Relaxed structures from a DFT study of atomic H adsorbed on Ru(0001) precovered with 1.3 hfac per nm²

They can include metastable forms and reference structures, such as a clean host or a free molecule. Learned potentials proposed many of the starting structures, and made any amorphous part.

A slab (C10F12H3O4Ru100), relaxed in rev-vdW-DF2 with the first 50 atoms held:
129
Lattice="13.5531 0 0 -6.7765 11.7373 0 0 0 25" pbc="T T F"
Ru 0 1.565 6
Ru 2.711 1.565 6
Ru 5.421 1.565 6
Ru 8.132 1.565 6
Ru 10.842 1.565 6
Ru -1.355 3.912 6
Ru 1.355 3.912 6
Ru 4.066 3.912 6
Ru 6.777 3.912 6
Ru 9.487 3.912 6
Ru -2.711 6.26 6
Ru 0 6.26 6
Ru 2.711 6.26 6
Ru 5.421 6.26 6
Ru 8.132 6.26 6
Ru -4.066 8.607 6
Ru -1.355 8.607 6
Ru 1.355 8.607 6
Ru 4.066 8.607 6
Ru 6.776 8.607 6
Ru -5.421 10.955 6
Ru -2.711 10.955 6
Ru 0 10.955 6
Ru 2.711 10.955 6
Ru 5.421 10.955 6
Ru 1.355 0.782 8.138
Ru 4.066 0.782 8.138
Ru 6.777 0.782 8.138
Ru 9.487 0.782 8.138
Ru 12.198 0.782 8.138
Ru 0 3.13 8.138
Ru 2.711 3.13 8.138
Ru 5.421 3.13 8.138
Ru 8.132 3.13 8.138
Ru 10.843 3.13 8.138
Ru -1.355 5.477 8.138
Ru 1.355 5.477 8.138
Ru 4.066 5.477 8.138
Ru 6.777 5.477 8.138
Ru 9.487 5.477 8.138
Ru -2.711 7.825 8.138
Ru 0 7.825 8.138
Ru 2.711 7.825 8.138
Ru 5.421 7.825 8.138
Ru 8.132 7.825 8.138
Ru -4.066 10.172 8.138
Ru -1.355 10.172 8.138
Ru 1.355 10.172 8.138
Ru 4.066 10.172 8.138
Ru 6.777 10.172 8.138
Ru 6.769 3.91 10.247
Ru 0.006 1.558 10.274
Ru 2.714 1.561 10.265
Ru 5.415 1.562 10.264
Ru 8.145 1.567 10.267
Ru 10.845 1.57 10.278
Ru -1.357 3.892 10.283
Ru 1.356 3.904 10.273
Ru 4.06 3.914 10.267
Ru 9.489 3.919 10.271
Ru -2.718 6.265 10.281
Ru 0.01 6.261 10.278
Ru 2.723 6.262 10.281
Ru 5.423 6.265 10.273
Ru 8.13 6.257 10.267
Ru -4.074 8.605 10.28
Ru -1.338 8.613 10.263
Ru 1.356 8.606 10.271
Ru 4.063 8.605 10.288
Ru 6.78 8.605 10.272
Ru 2.715 10.947 10.283
Ru -5.428 10.958 10.289
Ru -2.714 10.953 10.271
Ru 0.007 10.967 10.253
Ru 5.431 10.958 10.292
Ru 4.071 0.787 12.331
Ru 6.769 0.821 12.32
Ru 9.494 0.757 12.33
Ru 0.016 3.127 12.339
Ru 2.708 3.123 12.332
Ru 5.386 3.111 12.317
Ru -1.3 5.435 12.304
Ru 1.37 5.41 12.322
Ru 4.068 5.457 12.335
Ru 5.39 7.834 12.333
Ru -2.629 7.852 12.33
Ru -4.075 10.184 12.334
Ru 4.096 10.188 12.34
Ru 1.376 0.786 12.361
Ru 12.189 0.795 12.356
Ru 8.097 3.093 12.385
Ru 10.846 3.152 12.369
Ru 6.717 5.464 12.394
Ru 9.553 5.512 12.44
Ru 0.006 7.744 12.447
Ru 2.704 7.791 12.364
Ru 8.172 7.807 12.353
Ru 6.788 10.147 12.355
Ru -1.36 10.237 12.376
Ru 1.376 10.235 12.412
H -6.771 11.735 13.419
O 10.025 4.202 14.076
O 8.627 6.633 14.079
O -1.406 8.015 14.083
O 1.409 7.97 14.058
C 8.792 3.608 14.335
C 7.489 5.877 14.335
C -1.289 9.382 14.329
C 7.588 4.428 14.433
C 1.331 9.328 14.352
C 0.036 9.984 14.455
H 6.765 3.95 14.968
F 6.18 7.781 15.018
F 3.637 9.51 15.034
F -3.592 9.59 14.992
H 0.053 10.935 14.992
F 9.923 1.683 15.185
C 8.918 2.558 15.433
C 6.594 6.531 15.388
C 2.341 9.691 15.439
C -2.302 9.849 15.373
F 7.77 1.846 15.587
F 5.482 5.8 15.631
F -2.215 11.179 15.606
F 2.224 10.973 15.834
F 2.169 8.905 16.524
F -2.117 9.212 16.548
F 9.189 3.14 16.625
F 7.256 6.676 16.556

A slab (C10F12H3O4Ru100), relaxed in rev-vdW-DF2 with the first 50 atoms held:
129
Lattice="13.5531 0 0 -6.7765 11.7373 0 0 0 25" pbc="T T F"
Ru 0 1.565 6
Ru 2.711 1.565 6
Ru 5.421 1.565 6
Ru 8.132 1.565 6
Ru 10.842 1.565 6
Ru -1.355 3.912 6
Ru 1.355 3.912 6
Ru 4.066 3.912 6
Ru 6.777 3.912 6
Ru 9.487 3.912 6
Ru -2.711 6.26 6
Ru 0 6.26 6
Ru 2.711 6.26 6
Ru 5.421 6.26 6
Ru 8.132 6.26 6
Ru -4.066 8.607 6
Ru -1.355 8.607 6
Ru 1.355 8.607 6
Ru 4.066 8.607 6
Ru 6.776 8.607 6
Ru -5.421 10.955 6
Ru -2.711 10.955 6
Ru 0 10.955 6
Ru 2.711 10.955 6
Ru 5.421 10.955 6
Ru 1.355 0.782 8.138
Ru 4.066 0.782 8.138
Ru 6.777 0.782 8.138
Ru 9.487 0.782 8.138
Ru 12.198 0.782 8.138
Ru 0 3.13 8.138
Ru 2.711 3.13 8.138
Ru 5.421 3.13 8.138
Ru 8.132 3.13 8.138
Ru 10.843 3.13 8.138
Ru -1.355 5.477 8.138
Ru 1.355 5.477 8.138
Ru 4.066 5.477 8.138
Ru 6.777 5.477 8.138
Ru 9.487 5.477 8.138
Ru -2.711 7.825 8.138
Ru 0 7.825 8.138
Ru 2.711 7.825 8.138
Ru 5.421 7.825 8.138
Ru 8.132 7.825 8.138
Ru -4.066 10.172 8.138
Ru -1.355 10.172 8.138
Ru 1.355 10.172 8.138
Ru 4.066 10.172 8.138
Ru 6.777 10.172 8.138
Ru 5.413 1.561 10.247
Ru 10.84 1.545 10.286
Ru -0.001 1.557 10.271
Ru 2.705 1.567 10.263
Ru 8.132 1.573 10.27
Ru -1.345 3.914 10.278
Ru 1.368 3.917 10.279
Ru 4.067 3.918 10.271
Ru 6.775 3.908 10.266
Ru 9.479 3.918 10.284
Ru -2.694 6.265 10.262
Ru 0.002 6.26 10.272
Ru 2.707 6.258 10.29
Ru 5.423 6.261 10.278
Ru 8.124 6.257 10.283
Ru -4.07 8.604 10.269
Ru -1.346 8.619 10.253
Ru 1.361 8.599 10.286
Ru 4.074 8.61 10.284
Ru 6.768 8.61 10.281
Ru -5.421 10.948 10.274
Ru 5.425 10.949 10.266
Ru -2.715 10.952 10.259
Ru 0.014 10.956 10.265
Ru 2.716 10.958 10.284
Ru 4.043 0.771 12.315
Ru 12.2 0.776 12.336
Ru 0.016 3.061 12.32
Ru 2.711 3.108 12.331
Ru 10.898 3.09 12.307
Ru 4.039 5.485 12.334
Ru 9.571 5.506 12.332
Ru 2.751 7.847 12.338
Ru 5.433 7.819 12.334
Ru 8.112 7.83 12.331
Ru -1.366 10.212 12.316
Ru 1.363 10.15 12.334
Ru 4.075 10.176 12.334
Ru 6.741 0.744 12.385
Ru 1.356 0.795 12.358
Ru 9.488 0.805 12.371
Ru 5.361 3.116 12.393
Ru 8.197 3.167 12.444
Ru -1.35 5.398 12.448
Ru 1.349 5.444 12.364
Ru 6.813 5.459 12.352
Ru -2.717 7.888 12.37
Ru 0.022 7.887 12.418
Ru -4.043 10.168 12.356
Ru 6.761 10.158 12.366
H -5.422 10.948 13.412
O 8.665 1.855 14.075
O 7.266 4.285 14.08
O 0.056 5.616 14.059
O -2.757 5.672 14.083
C 7.433 1.26 14.336
C 6.128 3.528 14.336
C -2.638 7.04 14.328
C 6.229 2.08 14.435
C -0.02 6.973 14.358
C -1.311 7.635 14.458
H 5.405 1.6 14.969
F 4.809 5.431 15.002
F 8.615 7.24 15.003
H -1.292 8.586 14.996
F 2.281 7.118 15.06
F 1.79 11.073 15.181
C 7.563 0.21 15.434
C 5.228 4.184 15.382
C 0.988 7.332 15.449
C -3.648 7.506 15.376
F 4.117 3.451 15.625
F -3.564 8.837 15.605
F -0.361 11.236 15.593
F 0.891 8.621 15.825
F 0.786 6.564 16.543
F 7.84 0.793 16.624
F 5.884 4.341 16.551
F -3.452 6.873 16.552

A slab (C10F12H3O4Ru100), relaxed in rev-vdW-DF2 with the first 50 atoms held:
129
Lattice="13.5531 0 0 -6.7765 11.7373 0 0 0 25" pbc="T T F"
Ru 0 1.565 6
Ru 2.711 1.565 6
Ru 5.421 1.565 6
Ru 8.132 1.565 6
Ru 10.842 1.565 6
Ru -1.355 3.912 6
Ru 1.355 3.912 6
Ru 4.066 3.912 6
Ru 6.777 3.912 6
Ru 9.487 3.912 6
Ru -2.711 6.26 6
Ru 0 6.26 6
Ru 2.711 6.26 6
Ru 5.421 6.26 6
Ru 8.132 6.26 6
Ru -4.066 8.607 6
Ru -1.355 8.607 6
Ru 1.355 8.607 6
Ru 4.066 8.607 6
Ru 6.776 8.607 6
Ru -5.421 10.955 6
Ru -2.711 10.955 6
Ru 0 10.955 6
Ru 2.711 10.955 6
Ru 5.421 10.955 6
Ru 1.355 0.782 8.138
Ru 4.066 0.782 8.138
Ru 6.777 0.782 8.138
Ru 9.487 0.782 8.138
Ru 12.198 0.782 8.138
Ru 0 3.13 8.138
Ru 2.711 3.13 8.138
Ru 5.421 3.13 8.138
Ru 8.132 3.13 8.138
Ru 10.843 3.13 8.138
Ru -1.355 5.477 8.138
Ru 1.355 5.477 8.138
Ru 4.066 5.477 8.138
Ru 6.777 5.477 8.138
Ru 9.487 5.477 8.138
Ru -2.711 7.825 8.138
Ru 0 7.825 8.138
Ru 2.711 7.825 8.138
Ru 5.421 7.825 8.138
Ru 8.132 7.825 8.138
Ru -4.066 10.172 8.138
Ru -1.355 10.172 8.138
Ru 1.355 10.172 8.138
Ru 4.066 10.172 8.138
Ru 6.777 10.172 8.138
Ru 2.704 1.561 10.247
Ru 8.129 1.546 10.283
Ru -0.005 1.567 10.265
Ru 5.422 1.571 10.271
Ru 10.844 1.558 10.271
Ru -1.343 3.915 10.281
Ru 1.356 3.916 10.27
Ru 4.065 3.909 10.267
Ru 6.769 3.918 10.283
Ru 9.498 3.912 10.28
Ru -2.708 6.258 10.272
Ru -0.003 6.258 10.286
Ru 2.712 6.26 10.276
Ru 5.415 6.258 10.278
Ru 8.15 6.266 10.263
Ru -4.059 8.618 10.255
Ru -1.351 8.598 10.283
Ru 1.362 8.613 10.282
Ru 4.061 8.61 10.284
Ru 6.774 8.605 10.266
Ru 2.714 10.949 10.266
Ru -5.426 10.952 10.264
Ru -2.698 10.957 10.266
Ru 0.006 10.958 10.285
Ru 5.42 10.951 10.271
Ru 1.32 0.766 12.318
Ru 9.506 0.768 12.335
Ru 12.198 0.771 12.329
Ru 0.003 3.109 12.334
Ru 8.184 3.087 12.306
Ru 10.857 3.062 12.323
Ru 4.106 5.448 12.349
Ru 1.331 5.487 12.331
Ru 6.86 5.511 12.332
Ru 0.044 7.848 12.335
Ru 5.413 7.834 12.349
Ru -1.349 10.146 12.332
Ru -4.073 10.21 12.321
Ru 1.347 10.187 12.335
Ru 6.792 10.18 12.33
Ru 4.032 0.745 12.387
Ru 6.781 0.803 12.371
Ru 2.65 3.114 12.392
Ru 5.485 3.166 12.441
Ru -1.358 5.444 12.364
Ru 9.498 5.395 12.448
Ru 2.703 7.804 12.358
Ru -2.688 7.886 12.417
Ru 8.12 7.89 12.379
Ru 4.07 10.189 12.366
H 4.023 8.628 13.426
O 5.963 1.856 14.074
O 4.56 4.28 14.081
O -2.645 5.615 14.059
O 8.101 5.665 14.079
C 4.733 1.259 14.336
C 3.423 3.523 14.335
C 8.215 7.033 14.332
C 3.526 2.074 14.435
C -2.72 6.972 14.355
C -4.011 7.634 14.451
H 2.704 1.593 14.97
F 2.106 5.425 15.005
H -3.995 8.582 14.993
F -0.418 7.128 15.052
F 5.951 7.121 15.119
F -0.905 11.077 15.187
C 4.865 0.211 15.437
C 2.524 4.177 15.383
C -1.712 7.332 15.445
C 7.231 7.474 15.415
F 1.412 3.445 15.626
F 7.254 8.816 15.6
F -3.056 11.234 15.597
F -1.815 8.62 15.825
F -1.906 6.559 16.537
F 5.14 0.799 16.625
F 3.182 4.331 16.551
F 7.532 6.894 16.6

A slab (C10F12H3O4Ru100), relaxed in rev-vdW-DF2 with the first 50 atoms held:
129
Lattice="13.5531 0 0 -6.7765 11.7373 0 0 0 25" pbc="T T F"
Ru 0 1.565 6
Ru 2.711 1.565 6
Ru 5.421 1.565 6
Ru 8.132 1.565 6
Ru 10.842 1.565 6
Ru -1.355 3.912 6
Ru 1.355 3.912 6
Ru 4.066 3.912 6
Ru 6.777 3.912 6
Ru 9.487 3.912 6
Ru -2.711 6.26 6
Ru 0 6.26 6
Ru 2.711 6.26 6
Ru 5.421 6.26 6
Ru 8.132 6.26 6
Ru -4.066 8.607 6
Ru -1.355 8.607 6
Ru 1.355 8.607 6
Ru 4.066 8.607 6
Ru 6.776 8.607 6
Ru -5.421 10.955 6
Ru -2.711 10.955 6
Ru 0 10.955 6
Ru 2.711 10.955 6
Ru 5.421 10.955 6
Ru 1.355 0.782 8.138
Ru 4.066 0.782 8.138
Ru 6.777 0.782 8.138
Ru 9.487 0.782 8.138
Ru 12.198 0.782 8.138
Ru 0 3.13 8.138
Ru 2.711 3.13 8.138
Ru 5.421 3.13 8.138
Ru 8.132 3.13 8.138
Ru 10.843 3.13 8.138
Ru -1.355 5.477 8.138
Ru 1.355 5.477 8.138
Ru 4.066 5.477 8.138
Ru 6.777 5.477 8.138
Ru 9.487 5.477 8.138
Ru -2.711 7.825 8.138
Ru 0 7.825 8.138
Ru 2.711 7.825 8.138
Ru 5.421 7.825 8.138
Ru 8.132 7.825 8.138
Ru -4.066 10.172 8.138
Ru -1.355 10.172 8.138
Ru 1.355 10.172 8.138
Ru 4.066 10.172 8.138
Ru 6.777 10.172 8.138
Ru -1.365 3.908 10.243
Ru 5.411 6.269 10.244
Ru 0.01 1.56 10.268
Ru 2.718 1.572 10.286
Ru 5.423 1.572 10.28
Ru 8.127 1.559 10.269
Ru 10.837 1.563 10.265
Ru 1.349 3.919 10.27
Ru 4.053 3.916 10.259
Ru 6.781 3.912 10.254
Ru 9.485 3.919 10.264
Ru -2.712 6.269 10.286
Ru -0.001 6.256 10.267
Ru 2.696 6.268 10.282
Ru 8.126 6.259 10.277
Ru -4.067 8.617 10.293
Ru -1.356 8.618 10.29
Ru 1.345 8.616 10.278
Ru 4.073 8.617 10.282
Ru 6.781 8.612 10.272
Ru -5.417 10.95 10.283
Ru -2.708 10.959 10.287
Ru -0.001 10.96 10.277
Ru 2.711 10.955 10.268
Ru 5.43 10.957 10.27
Ru 1.364 0.755 12.337
Ru 4.054 0.781 12.344
Ru 9.538 0.752 12.32
Ru 12.199 0.774 12.327
Ru 10.861 3.079 12.307
Ru 4.083 5.514 12.297
Ru -2.728 7.843 12.34
Ru 2.743 7.866 12.344
Ru 8.129 7.857 12.336
Ru -4.054 10.181 12.343
Ru -1.338 10.181 12.333
Ru 1.358 10.183 12.33
Ru 6.794 10.182 12.338
Ru 6.811 0.815 12.367
Ru -0.043 3.091 12.376
Ru 5.406 3.146 12.372
Ru 8.207 3.086 12.444
Ru 2.694 3.174 12.356
Ru 9.461 5.434 12.352
Ru -1.397 5.46 12.385
Ru 6.761 5.505 12.367
Ru 0.033 7.822 12.361
Ru 5.437 7.832 12.356
Ru 4.076 10.196 12.364
Ru 1.419 5.522 12.456
H 4.1 8.633 13.441
O 7.213 2.018 14.11
O 1.874 4.16 14.09
O 8.631 4.484 14.113
O 0.486 6.624 14.083
C 0.634 3.573 14.334
C -0.648 5.861 14.341
C 6.096 2.793 14.369
C -0.555 4.413 14.444
C 7.397 5.065 14.359
C 6.204 4.238 14.461
F 4.68 0.931 14.959
F 1.594 1.478 15.033
H -1.391 3.944 14.967
H 5.36 4.722 14.957
F 8.355 7.179 15.003
F -2.042 7.735 14.954
C 5.174 2.139 15.394
C 0.721 2.469 15.387
C 7.486 6.191 15.386
C -1.55 6.523 15.382
F -0.479 1.882 15.605
F 6.287 6.78 15.602
F 4.114 2.914 15.695
F -2.614 5.757 15.695
F 5.839 1.879 16.54
F -0.867 6.777 16.518
F 1.157 2.961 16.568
F 7.938 5.729 16.572
